{"compound": "W4Co4B2AsP", "space_group": "Pm", "method": "MACE-MPA-0 (machine-learned potential)", "bulk modulus B [GPa]": 317}
{"compound": "CdMnTe2", "space_group": "P3m1", "system": "(11-20) surface, 4.5 Å film", "method": "HSE06", "remark": "not the ground state", "net magnetic moment μ [μ_B/atom]": 1.25}
{"compound": "monoclinic tantalum niobium molybdenum silicide (TaNbMoSi6)", "space_group": "P2, No. 3", "system": "neutral missing Nb atom, 36-atom cell", "method": "r2SCAN", "average DOS within approximately ±0.4 eV of the Fermi level [states/eV per atom]": 0.280}
{"compound": "tetragonal ordered InP0.2As0.8", "space_group": "I-4, No. 82", "method": "PET-OMat-S (machine-learned potential)", "formation energy per atom [eV atom⁻¹]": -0.23}
{"compound": "MoGeSi", "space_group": "I4mm", "method": "LDA", "formation energy per atom [eV atom⁻¹]": -0.39}
{"compound": "rhombohedral magnesium tin arsenide (MgSnAs2)", "space_group": "R3m, No. 160", "system": "(11-20) surface, 8.6 Å film", "method": "PBEsol", "CBM depth below vacuum [eV]": 4.54}
{"compound": "monoclinic Be6Te5S", "space_group": "Cm, No. 8", "method": "PET-MAD-S 1.6 (machine-learned potential)", "isotropic shear modulus μ (Hill approximation) [GPa]": 42.90, "isotropic Young's modulus in the Voigt–Reuss–Hill (VRH) scheme [GPa]": 104.2, "maximum zone-centre vibrational frequency of the computational cell [1/cm]": 530.2, "BeS–BeTe mixing energy (F-43m endmembers as reference) [meV/atom]": 40.58, "ν_VRH": 0.215, "longitudinal wave velocity of the polycrystalline aggregate [km s⁻¹]": 4.985}
{"compound": "Pb2Si4C3Ge3", "space_group": "Cm", "method": "r2SCAN+D3(BJ)", "remark": "doubtful: it includes the strain energy of another functional's geometry", "formation energy per atom [eV atom⁻¹]": 0.42}
{"compound": "monoclinic PdTa2S3Se3", "space_group": "Cm, No. 8", "system": "ultrathin sheet, 2 layers", "method": "PBE+D3(BJ)", "remark": "doubtful", "workfunction [eV]": 5.31}
{"compound": "orthorhombic potassium yttrium copper sulfide (KY2CuS4)", "space_group": "Cmcm, No. 63", "method": "HSEsol", "calculated largest spacing between adjacent energy levels near the Fermi level [eV]": 1.817, "calculated HOMO-LUMO energy gap ΔE_HL [eV]": 1.817}
{"compound": "CoP", "space_group": "Pnma", "system": "(001) surface, 5.5 Å film", "method": "PBE", "workfunction [eV]": 4.99}
{"compound": "tetragonal ThOSe", "space_group": "P4/nmm, No. 129", "system": "neutral missing Se atom, 24-atom cell, from the pure elements", "method": "PBEsol", "formation energy [eV]": 3.87}
{"compound": "1T-PtSe2", "space_group": "P-3m1", "method": "LDA", "average DOS within approximately ±0.2 eV of the Fermi level [states/eV per atom]": 0.248}
{"compound": "tetragonal tin sulfide (SnS2)", "space_group": "I41/amd, No. 141", "method": "PBE", "unit-cell edge length a [angstrom]": 7.462, "lattice parameter c [angstrom]": 10.54}
{"compound": "Ga2AlB2P5", "space_group": "Cm", "method": "r2SCAN", "calculated largest spacing between adjacent energy levels near the Fermi level [eV]": 0.975, "calculated HOMO-LUMO energy gap ΔE_HL [eV]": 0.975}
{"compound": "VN", "space_group": "F-43m", "system": "(110) surface, 4.6 Å film", "experiment": "VN (Fm-3m): work function 2.75 eV (thermionic emission)", "method": "PBE", "workfunction [eV]": 4.42}